Calculated properties

CN adlayer on the Al-terminated RuAl(100) surface, in-plane cell area 1.07 nm² | r²SCAN+rVV10//rev-vdW-DF2 (remark: not checked against measurements; the surface itself rearranges; may be far too high, as forms that rebuild the surface were set aside) | average formation energy per adsorbate at a coverage of 10.2 nm⁻², relative to gas-phase CH4, NH3 and H2: 2.77 eV
H adatom overlayer on Al/Rh-terminated RhAl(110), in-plane cell area 1.01 nm² | RPBE//rev-vdW-DF2 (remark: not checked against measurements) | E_f per adsorbate at 1.0 nm⁻² (average, referenced to H2(g)): -0.37 eV | E_f per adsorbate at 4.0 nm⁻² (average, referenced to H2(g)): -0.32 eV | E_f per adsorbate at 5.9 nm⁻² (average, referenced to H2(g)): -0.32 eV | E_f per adsorbate at 7.9 nm⁻² (average, referenced to H2(g)): -0.30 eV | E_f per adsorbate at 11.9 nm⁻² (average, referenced to H2(g)): -0.19 eV | E_f per adsorbate at 13.8 nm⁻² (average, referenced to H2(g)): -0.16 eV
acetylacetonate (acac) adlayer on Co/Si-terminated CoSi2(110), 1.62 nm² cell, acac: acetylacetonate | optB88-vdW//rev-vdW-DF2 (remark: not checked against measurements; lies above a mixture of thinner and denser layers in rev-vdW-DF2) | average formation energy per adsorbate at a coverage of 4.3 nm⁻², relative to gas-phase CH4, H2O and H2: 4.62 eV
Si/δ-Ni2Si(100), Ni-terminated, axes b < a < c, in-plane cell area 1.05 nm² | r²SCAN+rVV10//rev-vdW-DF2 (remark: not checked against measurements) | adlayer formation energy per adsorbate at 1.0/nm², with gaseous SiH4 and H2 as reference states: -0.56 eV | adlayer formation energy per adsorbate at 3.8/nm², with gaseous SiH4 and H2 as reference states: -0.74 eV | adlayer formation energy per adsorbate at 7.6/nm², with gaseous SiH4 and H2 as reference states: -0.70 eV | adlayer formation energy per adsorbate at 9.6/nm², with gaseous SiH4 and H2 as reference states: -0.61 eV | adlayer formation energy per adsorbate at 11.5/nm², with gaseous SiH4 and H2 as reference states: -0.57 eV | adlayer formation energy per adsorbate at 13.4/nm², with gaseous SiH4 and H2 as reference states: -0.51 eV